(cyclopentadienyl)tris(dimethylamido)hafnium adsorbed on a full inhibitor layer of benzenethiol (bound by PhSH → C6H5S* + ½ H2; 1.9 per nm²), less one molecule per cell, on bare Ru(0001) (1.57 nm² cell) was studied in r2SCAN+rVV10 (remark: the inhibitors move aside, over an unknown barrier), where its shortest adsorbate–surface N–Ru distance (N of the adsorbate, Ru of the surface) equals 2.21 angstrom, its shortest adsorbate–surface Hf–Ru distance (Hf of the adsorbate, Ru of the surface) equals 2.91 angstrom, its height of the precursor Hf atom above the topmost heavy atom of the undisturbed layer equals 0.5 angstrom and its net molecular charge in the adsorbed state (Bader partitioning) equals 0.02 e.